According to transition-state theory on optB88-vdW//r²SCAN+rVV10 (no better than guessing on published processes), the initial uptake of HfCl4 after the inhibitor (dimethylamino)trimethylsilane (100 Pa; a full layer wherever it stays) on bare Cu(111) versus methylated amorphous SiO2 (a model of SiOCH), with 2.8 Si-CH3 and 1.4 OH per nm² (precursor partial pressure 10 Pa) (remark: r2SCAN+rVV10 missed its lab check on sticking probabilities; first steps on ideal surfaces, not a film's selectivity; one patch of a glass that a learned potential made; the limits are for a further step that takes 1 s or no time; the slab may have a lower form; this approach missed its lab check on selectivity) has a lower limit of log10 of the uptake rate on Cu(111) over that on SiOCH (150 °C) of -3.5, a lower limit of log10 of the uptake rate on Cu(111) over that on SiOCH (250 °C) of -5.2, a lower limit of log10 of the uptake rate on Cu(111) over that on SiOCH (350 °C) of -6.3, a upper limit of log10 of the uptake rate on Cu(111) over that on SiOCH (150 °C) of 4.5, a upper limit of log10 of the uptake rate on Cu(111) over that on SiOCH (250 °C) of 4.4 and a upper limit of log10 of the uptake rate on Cu(111) over that on SiOCH (350 °C) of 4.3.

At the HSE06-D3(BJ)//r²SCAN+rVV10 level, the reaction OH* + MeSO3H → O3SMe* + H2O (surface group's replacement) on hydroxylated hexagonal La2O3(0001) with a surface OH concentration of 10.0 × 10¹⁴ cm⁻² (A = 1.20 nm² per surface cell) (remark: not checked against measurements) shows a reaction energy (from the separated reactants to the separated products, at the best site found) of -1.93 eV.

At the HSE06 on r²SCAN geometries level, an O atom (bonded to 1 In, 1 Ga and 1 Zn; 3.36 Å from the defect) at interstitial H (charge -1; as a hydroxyl; nearest metals Zn at 2.7 Å, In at 2.8 Å, Ga at 2.8 Å, In at 3.0 Å and Zn at 3.1 Å) in a-InGaZnO4 at a low density of 5.24 g/cm³ (remark: such values missed their lab check; a learned potential made the glass; metals trap two of the electrons, and in HSE06 such forms are almost never as stable as charge +1; includes a lasting rearrangement of the glass) shows a quadrupole coupling C_Q of ¹⁷O of 5.81 MHz.

At the RPBE//rev-vdW-DF2 level, the reaction Al(CH3)3Cl* + Rh(PF3)2* → Rh(CH3)(PF3)2* + Al(CH3)2Cl* on Rh(211) (remark: a pose with a barely broken bond is lower; only an estimate, as no saddle converged) shows an activation barrier from the separately adsorbed reactants of 1.56 eV.

According to DD-r²SCAN, Sc incorporated on the In sublattice in c-In2O3 (6-fold O-coordinated In site, mean distance 2.19 Å, total magnetic moment 1 μB for q = +1 and 0 μB for q = 0) (remark: the host also self-traps holes; from an extrapolated curve; such barriers missed their lab check, and real ones can be far lower) has a classical capture barrier from the configuration-coordinate curves (hole capture at charge 0) of 0.02 eV and a Marcus capture barrier (hole capture at charge 0) of 0.04 eV.

According to PBE0-D3(BJ)/SMD//B3LYP-D4 with no outer waters, the displacement of 4 H2O from [Ca(H2O)9]²⁺(aq) by C4H4O6²⁻(aq) to form [Ca(C4H4O6)(H2O)5](aq) (ligand, in any protonation state: L-tartrate) (remark: the same calculation in ωB97M-V/SMD missed its lab check; the method's mean absolute error on like measurements is 8.8 log units) has a log10 of the binding constant at 25 °C of 10.6.

According to scalar-relativistic CCSD(T), an isolated system of one neutral boron atom and one neutral sulfur atom (pair energy minus the sum of the isolated-atom energies, lowest state found) (remark: not checked against measurements) has an interaction energy (0.07 Å apart) of 10364.9 eV, an interaction energy (0.1 Å apart) of 6155.4 eV, an interaction energy (0.125 Å apart) of 4332.0 eV, an interaction energy (0.15 Å apart) of 3210.3 eV, an interaction energy (0.2 Å apart) of 1959.4 eV and an interaction energy (0.25 Å apart) of 1293.4 eV.

According to PBE0-D3(BJ)/SMD//B3LYP-D4 with no outer waters, the aqueous conversion of [Cu(C3H2O4)2(H2O)]³⁻ (T-shaped, singlet, ligand bound by 2 carboxyl O) to [Cu(C3H2O4)2]³⁻ (tetrahedral, singlet, ligand bound by 4 carboxyl O) (balanced by liquid water; ligand, in any protonation state: malonate) (remark: not checked against measurements) has a standard Gibbs energy change at 25 °C of -1.9 kJ/mol.

According to harmonic transition-state theory on optB88-vdW//rev-vdW-DF2, the reaction cyclo[CCCHCHCH]* → CCHCHCHC* on Si/Ti-terminated C54-TiSi2(131) (axes a < b < c) (remark: the same calculation in rev-vdW-DF2 missed its lab check on barriers) has a log10 of the forward rate constant in s⁻¹ (200 °C) of -2.5, a log10 of the forward rate constant in s⁻¹ (300 °C) of 0.3, a log10 of the forward rate constant in s⁻¹ (400 °C) of 2.3 and a log10 of the backward rate constant in s⁻¹ (300 °C) of 3.5.

According to PBEsol on r²SCAN+rVV10 geometries, an interstitial O at the 180° domain wall on (010) in polar orthorhombic (Pca21) Hf0.5Zr0.5O2 (wall: locally Pbca with tetragonal pattern reversed and polar layers in register, cation order: alternating planes along c, charge: -2, defect position: (0.5, 0, 1) in nonpolar parent cell, wall area per defect: 53 Å², wall motion: O crosses cation plane) (remark: not checked against measurements) has a barrier for the same area of wall without the defect of 0.729 eV.

At the HSE06 ΔSCF on r²SCAN geometries level, a Zn atom (neighbours O at 1.97, 2.02, 2.12 and 2.17 Å; H at 1.71 Å; nearest metal Ga at 2.74 Å; 1.71 Å from the defect) at interstitial H (charge -1; as H on metal; nearest metals Zn at 1.7 Å, Ga at 1.8 Å, In at 2.6 Å, Ga at 3.2 Å and Zn at 3.2 Å) in amorphous mixed oxide of indium, gallium and zinc in the atomic proportions 3:1:2 (remark: not checked against measurements; a learned potential made the glass; usually not the lowest form at this charge; without the cell's charged background, about 0.2 eV higher per unit of positive charge) shows a core-level Zn 2p binding-energy shift (relative to its element's mean in the defect-free film) of -0.42 eV.

At the r²SCAN-D4//ωB97X-D3(BJ) level, the loss of CH2 from CH2SiH3 to give SiH3 in the gas phase (parent molecule: silylmethyl radical) (remark: not checked against measurements) shows a bond dissociation energy at 0 K of 3.96 eV.

According to GGA-PBEsol, polar o-ZrO2 with 6.25% of the cations replaced by In and 1.56% of the O sites left vacant as compensation ((001) layer biaxially strained by +2%, one Zr30In2O63 quasirandom cell, no configurational averaging) (remark: not checked against measurements) has a mean static permittivity (at fixed strain) of 28.5, a static permittivity normal to the film (at fixed strain) of 30.0, a mean optical permittivity of 5.46, a static permittivity along the long axis a (at fixed strain) of 23.3, a static permittivity along b (at fixed strain) of 32.1 and a static permittivity along the polar axis c (at fixed strain) of 30.0.

At the harmonic transition-state theory on optB88-vdW//rev-vdW-DF2 level, the dissociation step *CCHCHCCCH2CH2CO → *CCH2CH2CO + *CCHCHC on the (0001) facet of Ru (remark: the same calculation in rev-vdW-DF2 missed its lab check on barriers) shows a log10 of the forward rate constant in s⁻¹ (200 °C) of 7.2, a log10 of the forward rate constant in s⁻¹ (300 °C) of 8.2, a log10 of the forward rate constant in s⁻¹ (400 °C) of 8.9 and a log10 of the backward rate constant in s⁻¹ (300 °C, per site at unit coverages) of 1.8.

At the r²SCAN-D4/SMD//B3LYP-D4 level, the H2SO4-facilitated splitting of the Si–N linkage of Si(NH2)2F-NHSiH3 (a molecular model of silicon nitride) by water in aqueous media (associative mechanism, 3 additional explicit waters, preformed etchant complex at 1 mol/L) (remark: this method missed its lab check) shows a Gibbs energy of the reactant complex relative to the separated reactants (25 °C) of -4.9 kJ/mol, a Gibbs energy of the first intermediate relative to the separated reactants (adduct, 25 °C) of -42.5 kJ/mol, a Gibbs energy of the second transition state relative to the separated reactants (2 H transfers, 25 °C) of -33.3 kJ/mol, a Gibbs energy of the second intermediate relative to the separated reactants (adduct, 25 °C) of -61.4 kJ/mol, a Gibbs energy of the third transition state relative to the separated reactants (Si-O forms, 25 °C) of -51.6 kJ/mol and a Gibbs energy of the third intermediate relative to the separated reactants (adduct, 25 °C) of -70.6 kJ/mol.

At the ωB97X-D3(BJ) level, the product complex of the gas-phase ligand exchange NbF5 + AlI3 → NbF4I + AlFI2 (singlet) shows a Al-F distance (bond that the reaction forms) of 1.78 Å and a Al-F Mayer bond order (bond that the reaction forms) of 0.66.

According to r²SCAN ΔSCF on r²SCAN+rVV10 geometries, an N atom (in C11H24N3Zr; bonded to H, 2 C and Zr; donating an H bond to O) of reacted ZrCp(NMe2)3 (turned into C11H24N3Zr (with H from the slab, on O)) on amorphous SiO2 with 4.1 OH per nm² (coverage 0.69 per nm²) (remark: not checked against measurements; one small patch, and a learned potential made the glass; the surface is metastable, as it has a lower form; other products may be lower) has a core-level N 1s binding-energy shift (relative to N bonded to 2 C and Zr in gaseous ZrCp(NMe2)3) of 1.87 eV, an initial-state part of the N 1s shift (relative to N bonded to 2 C and Zr in gaseous ZrCp(NMe2)3) of 1.77 eV and a final-state (screening) part of the N 1s shift (relative to N bonded to 2 C and Zr in gaseous ZrCp(NMe2)3) of 0.10 eV.

At the PBEsol + Boltzmann transport with a constant relaxation time level, hexagonal Zr5Pt3 [P63/mcm] (structure optimized with r2SCAN) (remark: the same calculation in r2SCAN missed its lab check on Hall coefficients for a constant mean free path; may not be converged; so anisotropic that a polycrystal's value can lie far from the mean) shows an ordinary weak-field Hall coefficient at 295 K (negative if electron-like) (field along a) of -0.197 ×10⁻¹⁰ m³/C, an ordinary weak-field Hall coefficient at 295 K (negative if electron-like) (field along c) of 7.37 ×10⁻¹⁰ m³/C and an ordinary weak-field Hall coefficient at 295 K (negative if electron-like) (averaged over directions) of 2.33 ×10⁻¹⁰ m³/C.

According to PBE0-D4//rev-vdW-DF2, solid Sn(C10H18P2) (C10H18P2 has SMILES CC(C)(C)C1=PC(C(C)(C)C)=P1) (molecular crystal, space group C2/c, Z = 2 in the primitive cell) (remark: the same calculation in rev-vdW-DF2 missed its lab check on differences between like compounds; melting and decomposition are ignored; this method overstates metal-organics' vapor pressures, on average over tenfold) has a log10 of the vapor pressure in Pa (25 °C) of -1.5, a log10 of the vapor pressure in Pa (75 °C) of 1.0, a log10 of the vapor pressure in Pa (125 °C) of 2.8, a log10 of the vapor pressure in Pa (175 °C) of 4.2 and a sublimation temperature at a vapor pressure of 1 Torr of 378 K.

At the r²SCAN level, a Zn atom (bonded to 4 O; 3.19 Å from the defect) at an O vacancy holding one H (charge +1; as H on metal; the missing O was bonded to 1 In and 3 Zn; nearest metals Zn at 2.0 Å, Zn at 2.0 Å, In at 2.4 Å, Zn at 2.4 Å and Zn at 3.2 Å) in non-crystalline In-Zn oxide of metal composition In:Zn = 1:3 (remark: such values missed their lab check; a learned potential made the glass) shows a quadrupole coupling C_Q of ⁶⁷Zn of 21.0 MHz and a field-gradient asymmetry η of 0.87.

According to r²SCAN, the Ag interstitial in AlAs has a Bader charge of the Ag atom (defect charge +1) of -0.10 e and a Bader charge of the Ag atom (defect charge 0) of -0.41 e.

At the transition-state theory on HSE06-D3(BJ)//r²SCAN+rVV10 level, the reaction O-H* + Ti(OiPr)4 → O-Ti(OiPr)3* + iPrOH (first ligand exchange) on amorphous HfO2 with 6.7 OH per nm² (1.19 nm² cell) (remark: r2SCAN+rVV10 missed its lab check on barriers; crowded by its periodic images; one patch of a glass that a learned potential made; the products lie above the transition state) shows a log10 of the rate constant of crossing the barrier in s⁻¹ (from the adsorbed state, 100 °C) of 6.9, a log10 of the rate constant of crossing the barrier in s⁻¹ (from the adsorbed state, 200 °C) of 8.1, a log10 of the rate constant of crossing the barrier in s⁻¹ (from the adsorbed state, 300 °C) of 8.8 and a log10 of the rate constant of crossing the barrier in s⁻¹ (from the adsorbed state, 400 °C) of 9.3.

According to scalar-relativistic r²SCAN, an isolated system of one neutral nitrogen atom and one neutral technetium atom (pair energy minus the sum of the isolated-atom energies, lowest state found) (remark: not checked against measurements; r2SCAN's free Tc atom has a configuration that isn't the lowest in CCSD(T)) has an interaction energy (1.3 Å apart) of -0.928 eV and an interaction energy (1.4 Å apart) of -3.666 eV.

According to scalar-relativistic ωB97M-V, an isolated pair of neutral In and Lu atoms (lowest electronic state found, head-on collision, by centre-of-mass energy) (remark: not checked against measurements) has a distance of closest approach (at 1 eV) of 2.243 Å, a distance of closest approach (at 3 eV) of 2.086 Å, a distance of closest approach (at 10 eV) of 1.819 Å, a distance of closest approach (at 30 eV) of 1.534 Å, a distance of closest approach (at 100 eV) of 1.225 Å and a distance of closest approach (at 300 eV) of 0.967 Å.

According to r²SCAN+rVV10, Ga on Sn's site in free-standing monolayer 1T-SnS2 (remark: such values missed their lab check) has a transition level above valence band (+1/-1) of 0.68 eV, a transition level below conduction band (+1/-1) of 1.28 eV and a transition level relative to the vacuum level (+1/-1) of -6.44 eV.

At the r²SCAN + Boltzmann transport with a constant mean free path level, CaAuIn2 [Cmcm] (r2SCAN structure, axes a < c < b) (remark: this method missed its lab check) shows an apparent carrier density from the size of the mean Hall coefficient at 295 K of 5.76 ×10²² cm⁻³ and a Hall mobility at 295 K per nm of mean free path of 0.536 cm²/(V s).

According to GGA-PBEsol, Sr-site-substituted SrTiO3 in the perovskite structure (4 Ba per 8 f.u.) (one quasi-random cell, (001) film at -1% biaxial strain, space group P42mc, pseudocubic axes a ≤ b) (remark: the same calculation in PBEsol on the r2SCAN+rVV10 structure missed its lab check; for one orientation of the dopants) has an optical permittivity along a of 6.33, an optical permittivity along b of 6.33 and an optical permittivity along c of 5.72.

According to PBE0-D3(BJ)//ωB97X-D3(BJ), the prereaction complex for the ligand exchange GaF3(g) + AlH(CH3)2(g) → GaHF2(g) + Al(CH3)2F(g) (spin-zero state) (remark: not checked against measurements) has an enthalpy at 298 K relative to the separated reactants of -189.9 kJ/mol.

At the r²SCAN+rVV10 with PBEsol's Born charges and ε∞ level, rutile TiO2 with 2 Al for Ti and 1 O vacancy in 12 formula units (lowest arrangement found, stress-free, space group Pm, the ideal rutile cell's axes a ≤ b, single domain at 0 K and fixed strain) (remark: this method missed its lab check; the cell is polar, so this may be a frozen ferroelectric's response; undoped rutile TiO2 comes out much too soft) shows a mean static permittivity of 129, a static permittivity along a of 75.4, a static permittivity along b of 75.4 and a static permittivity along c of 237.

At the r²SCAN + Landauer transport level, the fcc Rh (bottom) / fcc Ir (top) interface on (111) planes (mean of 3 small samples, listed from the bottom up, strained by up to 0.6%, close-packed rows parallel, with about 25% of the atoms exchanged at random between the two interfacial planes) (remark: this method missed its lab check on sharp joins of pure metals; the mixing is imposed, and needn't be stable; it has moments that may be an artifact) shows a specific resistance of 0.0718 fΩ m².

According to r²SCAN with spin–orbit coupling, orthorhombic Sr2Cu2O5 [Pbam] (r2SCAN cell and atomic positions, with b > a > c) (remark: it has a gap, or nearly one, in some functional, so may be no metal) has a ballistic conductance per area (across the (001) plane) of 0.196 ×10¹⁵ S/m², a ballistic conductance per area (across the (100) plane) of 0.0995 ×10¹⁵ S/m², a ballistic conductance per area (across the (010) plane) of 0.0711 ×10¹⁵ S/m², a ballistic conductance per area (across the (110) plane) of 0.0981 ×10¹⁵ S/m², a ballistic conductance per area (across the (101) plane) of 0.177 ×10¹⁵ S/m² and a ballistic conductance per area (across the (011) plane) of 0.187 ×10¹⁵ S/m².

According to PBE0-D3(BJ)//ωB97X-D3(BJ), gaseous Rh(allyl)(CO)2 (name: (allyl)dicarbonylrhodium) (remark: not checked against measurements) has a vertical ionization energy of 8.03 eV, an adiabatic ionization energy of 7.88 eV, an adiabatic electron affinity of 0.45 eV and an anion vertical detachment energy of 1.07 eV.